r2SCAN+rVV10 run on AlN(10-10) with 1 ML of NH2 on Al and 1 ML of H on N (1 ML = one per top-layer atom of that element), surface N atom (bonded to 3 Al, and to Al of the adsorbate; 1.7 Å below the adsorbate-free surface's top heavy atom) beside the adsorbed product of the step N-AlEt2* + N2H4 → N-AlEt(NHNH2)* + C2H6 (earlier: AlEt3 monomer binds at N-H and loses Et as C2H6), adsorption density 1.08 nm⁻² (remark: the product may have lower forms) finished: distance from N to its nearest bonded Al neighbour = 1.88 Å, longest N–Al bond = 1.90 Å, N(surface)-Al(adsorbate) bond distance = 1.93 Å